First-principles data

formula; system; method; remark; effective correlation energy U (charge 0) [eV]; effective correlation energy U (charge -1) [eV]
interstitial C near the interface of nitrided SiO2 on the polar faces of 4H-SiC; 0.4 Å into the 4H-SiC from interface 1, the Si face, (0001), of 4H-SiC against nitrided SiO2, bonded to 4 Si at charge +2, bonded to 4 Si at charge -2; HSE06; "one site in one model; the defect moves or rebonds away from this site; this method missed its lab check"; 0.83; 0.61